Calculated properties

| compound | space group | theory | result |
|---|---|---|---|
| Ga4 Ni1 Pd2 Sr1 | #166 | DFT-r2SCAN | per-atom electron population of the occupied Ga(4p) states 2.3; centre of gravity of the occupied Ga 4p states with respect to the Fermi energy -3.42 eV |
| magnesium metaborate (MgB2O4) | #15 | DFT-r2SCAN | C46 -42.4 GPa |
| Cr1 Pt9 Zr2 | #123 | DFT-r2SCAN | nearest-neighbour Cr–Pt distance 2.79 Å; shortest Pt–Pt distance 2.79 Å; nearest-neighbour Zr–Pt distance 2.80 Å |
| Al2S2ICl | Cm | r2SCAN+rVV10 shifted to the HSE06 gap | static refractive index n(0) 1.98; high-frequency dielectric constant ε_∞ 3.90; n(589 nm) 2.03; long-wavelength refractive-index anisotropy 0.121; Δn(589 nm) 0.133; Abbe's number 26 |